KNa(OH)$_{2}$ (#140) by r²SCAN shifted to the HSE06 gap -> onset of direct absorption at 1 per μm 5.64 eV, calculated onset above band gap 0.23 eV, onset of direct absorption at 10 per μm 6.42 eV, direct absorption at 589 nm 0.00 per μm, efficiency of an ideal solar cell 0.5 μm thick by direct absorption 0.0 %
Na$_{2}$BaMn(PO$_{4}$)$_{2}$ (#164) by r²SCAN+U -> electron effective mass 0.53 electron masses
Ba$_{2}$Au$_{4}$In$_{3}$Bi (#115) by r2SCAN meta-GGA -> states at the Fermi level 0.61 per eV per atom
C$_{9}$H$_{10}$ClNO$_{5}$S (#2) by r²SCAN+rVV10 -> electron effective mass 6.90 electron masses